DFT results

r2SCAN run on tungsten aluminum germanide W₃Al₄Ge₂ in C2 finished: average Bader volume per W atom = 23.7 Å^3, average Bader volume per Al atom = 7.2 Å^3, average Bader volume per Ge atom = 17.4 Å^3
r2SCAN run on Sr₂LaSbO₆ in Fm3̄m finished: average Bader volume per Sr atom = 19.0 Å^3, average Bader volume per La atom = 16.9 Å^3, average Bader volume per Sb atom = 8.6 Å^3, average Bader volume per O atom = 15.6 Å^3
r2SCAN run on yttrium thorium phosphide Y₃ThP₄ in Cmmm finished: average Bader volume per Y atom = 15.3 Å^3, average Bader volume per Th atom = 21.8 Å^3, average Bader volume per P atom = 30.2 Å^3
r2SCAN run on fluorite-type PtGa₂ finished: average Bader volume per Pt atom = 23.9 Å^3, average Bader volume per Ga atom = 14.2 Å^3
r²SCAN+rVV10 run on C₁₂H₈Cl₃NO₂S in P1̄ finished: average Bader volume per C atom = 10.4 Å^3, average Bader volume per H atom = 5.8 Å^3, average Bader volume per O atom = 17.0 Å^3, average Bader volume per N atom = 13.6 Å^3, average Bader volume per S atom = 5.6 Å^3, average Bader volume per Cl atom = 30.3 Å^3
r2SCAN run on Ba3Sr3Ag4 in Amm2 finished: average Bader volume per Ba atom = 34.4 Å^3, average Bader volume per Sr atom = 33.1 Å^3, average Bader volume per Ag atom = 43.3 Å^3
r2SCAN run on intermetallic Ca₅Mg₄ in I4/mmm finished: average Bader volume per Ca atom = 20.4 Å^3, average Bader volume per Mg atom = 43.6 Å^3
r2SCAN run on lanthanum cobalt silicide LaCo₂Si in P6₃/mmc finished: average Bader volume per La atom = 24.8 Å^3, average Bader volume per Co atom = 15.1 Å^3, average Bader volume per Si atom = 19.2 Å^3
r2SCAN run on intermetallic Mn₃PdPt₄ in Cmmm finished: average Bader volume per Mn atom = 10.1 Å^3, average Bader volume per Pd atom = 14.8 Å^3, average Bader volume per Pt atom = 18.3 Å^3
r2SCAN run on cesium gold fluoride Cs₅Au₃F in I4/mcm finished: average Bader volume per Cs atom = 41.4 Å^3, average Bader volume per Au atom = 48.0 Å^3, average Bader volume per F atom = 20.3 Å^3
r2SCAN run on CaMgPuN3 in P21/m finished: average Bader volume per Ca atom = 11.6 Å^3, average Bader volume per Mg atom = 5.4 Å^3, average Bader volume per Pu atom = 15.6 Å^3, average Bader volume per N atom = 15.8 Å^3
r²SCAN+rVV10 run on La₆TeBr₈ in R3̄ finished: average Bader volume per La atom = 24.9 Å^3, average Bader volume per Te atom = 39.7 Å^3, average Bader volume per Br atom = 36.6 Å^3